Simulation summary

Q: What does r²SCAN give for Sc2HfPt3 (Cmcm)?
A: The ρ_calc is 12.68 g/cm^3, the formation energy with respect to competing phases is 26 meV per atom, the atomisation energy per atom is 6.50 eV/atom and the density of states at the Fermi level is 0.60 per eV per atom.